Simulation summary

When TaH₂ (tantalum dihydride) (Fm3̄m) is calculated with DFT (r2SCAN), the heat of formation is -0.11 eV/atom. When PaRhGa₂ (Cmcm) is calculated with DFT (PBEsol), the electron-phonon resistivity at 300 K is 50.7 uOhm cm. When Cs₂Te₂S (P2₁) is calculated with hybrid DFT (HSE06), the calculated smallest valence-to-conduction band separation at the same k-point is 1.57 eV. When NbSBr₂ (C2) is calculated with r2SCAN+D4, the electron density-of-states effective mass is 3.94 m0, the smallest splitting between the lowest and next conduction bands near the conduction band minimum is 0.04 eV, the electron effective mass in the lightest direction is 0.87 m0, the electron effective mass in the heaviest direction is 8.84 m0, the vertical energy gap from the conduction band edge to the next band up is 0.41 eV and the DOS effective mass m_d* for holes is 22.08 m0.